Calculated properties

r2SCAN+rVV10 predicts that VMoTe4 (space group Cm) has a formation energy of -0.33 eV per atom.